Computed values

Formula	Space group	Method	Bulk elastic modulus [GPa]
BiSrLi	Pnma	r2SCAN+rVV10	33
Zn2NiSr	R3m	r²SCAN	58
SnCl4	P2_1/c	r2SCAN+rVV10	8
Al2Mn2Ca4O11	Fmmm	r2SCAN+U	165
IrMo2Ti8	C2/m	r²SCAN	152
Mn4Co8Al3Ge	R-3m	r²SCAN	200
Sn6Ru4Sr	I-42m	r²SCAN	118
ZnCuNiTi	F-43m	r²SCAN	162